Computed values

crystal & symmetry & system & functional & result \\
\hline
Y$_{4}$GeS$_{3}$ & No. 221 & spin-orbit: if heavy & r²SCAN & line resistivity at 8 nm linewidth and 300 K (square cross-section, r2SCAN with any spin-orbit coupling correction) 41.9 μΩ cm \\
TbPdAl & P-62m & - & r²SCAN & line resistivity at 8 nm linewidth and 300 K (square cross-section, r2SCAN with any spin-orbit coupling correction) 28.3 μΩ cm; electron Drude lifetime τ$_{D}$ at T = 300 K from r2SCAN, with spin–orbit correction if any 8.7 fs; electron-phonon resistivity at 77 K in the Ziman approximation 7.14 μΩ cm; plasma frequency (r2SCAN, with any SOC correction) 3.83 eV; (1/ρ)(dρ/dT) of the phonon-limited resistivity at 300 K in r2SCAN with any SOC correction 0.354 % per K; maximum-to-minimum directional resistivity ratio from r2SCAN with any spin-orbit coupling correction 2.59 \\
PdBr & No. 166 & - & r²SCAN & line resistivity at 8 nm linewidth and 300 K (square cross-section, r2SCAN with any spin-orbit coupling correction) 131.1 μΩ cm; electron mean free time in the Drude model at 300 K 13.4 fs; electrical resistivity due to phonon scattering at 77 K in the Ziman approximation, using r2SCAN with any correction for spin-orbit interaction 23.34 μΩ cm; r2SCAN plasma frequency 1.71 eV; (1/ρ)(dρ/dT) of the phonon-limited resistivity at 300 K in r2SCAN with any SOC correction 0.350 % per K; maximum-to-minimum directional resistivity ratio from r2SCAN with any spin-orbit coupling correction 2.77 \\
CaAg2Si2 & I4/mmm & - & r²SCAN & line resistivity at 8 nm linewidth and 300 K (square cross-section, r2SCAN with any spin-orbit coupling correction) 19.8 μΩ cm; electron Drude lifetime τ$_{D}$ at T = 300 K from r2SCAN, with spin–orbit correction if any 17.8 fs; electrical resistivity due to phonon scattering at 77 K in the Ziman approximation, using r2SCAN with any correction for spin-orbit interaction 1.18 μΩ cm; plasma frequency (r2SCAN, with any SOC correction) 5.53 eV; (1/ρ)(dρ/dT) of the phonon-limited resistivity at 300 K in r2SCAN with any SOC correction 0.382 % per K; maximum-to-minimum directional resistivity ratio from r2SCAN with any spin-orbit coupling correction 1.58 \\
MgSc$_{2}$S$_{3}$ & No. 12 & spin-orbit: if heavy & r²SCAN & line resistivity at 8 nm linewidth and 300 K (square cross-section, r2SCAN with any spin-orbit coupling correction) 62.7 μΩ cm \\
Zr$_{8}$O$_{3}$N$_{2}$ & No. 12 & - & r²SCAN & line resistivity at 8 nm linewidth and 300 K (square cross-section, r2SCAN with any spin-orbit coupling correction) 117.1 μΩ cm; electron Drude lifetime τ$_{D}$ at T = 300 K from r2SCAN, with spin–orbit correction if any 14.0 fs; electrical resistivity due to phonon scattering at 77 K in the Ziman approximation, using r2SCAN with any correction for spin-orbit interaction 13.22 μΩ cm; plasma frequency (r2SCAN, with any SOC correction) 1.74 eV; (1/ρ)(dρ/dT) of the phonon-limited resistivity at 300 K in r2SCAN with any SOC correction 0.395 % per K; maximum-to-minimum directional resistivity ratio from r2SCAN with any spin-orbit coupling correction 1.85 \\
Ru2SiB2 & I4/mmm & - & r²SCAN & line resistivity at 8 nm linewidth and 300 K (square cross-section, r2SCAN with any spin-orbit coupling correction) 99.7 μΩ cm; electron Drude lifetime τ$_{D}$ at T = 300 K from r2SCAN, with spin–orbit correction if any 18.5 fs; electrical resistivity due to phonon scattering at 77 K in the Ziman approximation, using r2SCAN with any correction for spin-orbit interaction 2.77 μΩ cm; plasma frequency (r2SCAN, with any SOC correction) 2.39 eV; temperature coefficient of resistivity (TCR) due to electron-phonon scattering at 300 K 0.447 % per K; maximum-to-minimum directional resistivity ratio from r2SCAN with any spin-orbit coupling correction 2.37 \\
Ag$_{2}$In & No. 15 & - & r²SCAN & line resistivity at 8 nm linewidth and 300 K (square cross-section, r2SCAN with any spin-orbit coupling correction) 18.2 μΩ cm; electron mean free time in the Drude model at 300 K 11.6 fs; electrical resistivity due to phonon scattering at 77 K in the Ziman approximation, using r2SCAN with any correction for spin-orbit interaction 1.55 μΩ cm; r2SCAN plasma frequency 7.66 eV; (1/ρ)(dρ/dT) of the phonon-limited resistivity at 300 K in r2SCAN with any SOC correction 0.342 % per K; maximum-to-minimum directional resistivity ratio from r2SCAN with any spin-orbit coupling correction 1.14 \\
MgIn$_{5}$S$_{8}$ & No. 166 & spin-orbit: if heavy & r²SCAN & line resistivity at 8 nm linewidth and 300 K (square cross-section, r2SCAN with any spin-orbit coupling correction) 104.1 μΩ cm \\
Sc$_{4}$MgAg$_{3}$ & No. 47 & - & r²SCAN & line resistivity at 8 nm linewidth and 300 K (square cross-section, r2SCAN with any spin-orbit coupling correction) 39.5 μΩ cm; electron mean free time in the Drude model at 300 K 8.8 fs; electrical resistivity due to phonon scattering at 77 K in the Ziman approximation, using r2SCAN with any correction for spin-orbit interaction 7.40 μΩ cm; r2SCAN plasma frequency 3.79 eV; (1/ρ)(dρ/dT) of the phonon-limited resistivity at 300 K in r2SCAN with any SOC correction 0.353 % per K; maximum-to-minimum directional resistivity ratio from r2SCAN with any spin-orbit coupling correction 1.41 \\
Mg16ZnAl12 & I-43m & - & r²SCAN & line resistivity at 8 nm linewidth and 300 K (square cross-section, r2SCAN with any spin-orbit coupling correction) 41.4 μΩ cm; electron Drude lifetime τ$_{D}$ at T = 300 K from r2SCAN, with spin–orbit correction if any 12.2 fs; electrical resistivity due to phonon scattering at 77 K in the Ziman approximation, using r2SCAN with any correction for spin-orbit interaction 2.79 μΩ cm; plasma frequency (r2SCAN, with any SOC correction) 4.65 eV; (1/ρ)(dρ/dT) of the phonon-limited resistivity at 300 K in r2SCAN with any SOC correction 0.372 % per K; maximum-to-minimum directional resistivity ratio from r2SCAN with any spin-orbit coupling correction 1.00 \\
Nb$_{3}$Rh$_{7}$ & No. 65 & spin-orbit: if heavy & r²SCAN & line resistivity at 8 nm linewidth and 300 K (square cross-section, r2SCAN with any spin-orbit coupling correction) 23.3 μΩ cm \\